According to r2SCAN, V2RuPt2 (C2/m) has a DOS(EF) of 0.71 per eV per atom.